Computed values

Task: estimate the r2SCAN+U result for rhombohedral iron trifluoride [R3̄c, #167].
Answer: strain at the best match to Ni(111) that keeps its symmetry 4.4 %, smallest cell that fits Ni(111) within 2% 68 Å² and strain at the best simple match to Ni(111) 4.4 %